First-principles data

Crystal & Case & Functional & Remark & lg k (k in s⁻¹) from the initial state at 100 °C & lg k (k in s⁻¹) from the initial state at 200 °C & lg k (k in s⁻¹) from the initial state at 300 °C & lg k (k in s⁻¹) from the initial state at 400 °C \\
\hline
a-SiO$_2$ slab with a surface OH concentration of 4.1 per nm² & reaction O-H* + O-Mg(EtCp)* → (O)2Mg* + EtCpH (later ligand exchange; following O-H* + Mg(EtCp)2 → O-Mg(EtCp)* + EtCpH; the grafted Mg is bonded to one O and one OH of the surface), 1.45 nm² surface cell & transition-state theory on HSE06-D3(BJ)//r²SCAN+rVV10 & r2SCAN+rVV10 missed its lab check on barriers; one patch of a glass that a learned potential made; the products lie above the transition state & 5.2 & 6.8 & 7.8 & 8.6 \\